{"compound": "the gas-phase dissociation AlMe(AsH3)⁻ → Al(AsH3) + CH3⁻", "method": "ωB97M-V//ωB97X-D3(BJ)", "remark": "not checked against measurements; more diffuse functions might bind the anion more; the ion is at best metastable", "dissociation energy at 0 K [eV]": 2.91}
{"compound": "the aqueous cleavage of the Zr-O bond of Zr(OH)3-OSi(OH)3 (a cluster model of a silicate of Zr) by H3PO4", "system": "3 further explicit waters, etchant at 1 mol/L, a path on which the metal first binds the new group", "method": "ωB97M-V/SMD//B3LYP-D4", "remark": "this method missed its lab check; includes the metal's uptake of water; the metal may hold too few waters; forms with a further bridge, which can be much lower, were left out", "G(reactant complex) − G(separated reactants) at 25 °C [kJ/mol]": -65.2, "first transition-state free energy referenced to the reactants at infinite separation (zirconium–oxygen bond formation, 25 °C) [kJ/mol]": -25.1, "free energy of intermediate 1 (bond not yet cleaved, new ligand other than water bound to the metal) at 25 °C with respect to the separated reactants [kJ/mol]": -81.7, "free energy of intermediate 2, with the bond unbroken and a new non-aqua ligand on the metal centre, relative to the isolated reactants at 25 °C [kJ/mol]": -45.0, "Gibbs free energy of TS3 (Zr-O bond cleavage) relative to the separated reactants at 25 °C [kJ/mol]": -30.7, "Gibbs energy ΔG of the post-reactive complex relative to the reactants at infinite separation (25 °C) [kJ/mol]": -50.4}